| compound | symmetry | theory | formation enthalpy [eV/atom] | measured |
|---|---|---|---|---|
| barium selenate | I4₁/a | DFT-r2SCAN | -1.9 | BaSeO4 (Pnma): formation enthalpy -280 kcal/mol (298 K) |
| AuTi₅N₄ | P6₃/mmc | DFT-PBEsol | -1.6 | - |
| KAu2Cd4 | P42/mnm | DFT-PBEsol | -0.2 | - |
| Zn5In2Te8 | I-4m2 | DFT-r2SCAN | -0.5 | - |